First-principles data

According to HSE06+D3, carbon tet in Fdd2 has a calculated energy gap of 6.2 eV.

At the optB88-vdW level, MgCo4Ga3 in R-3m shows a calculated energy gap of 0.0 eV.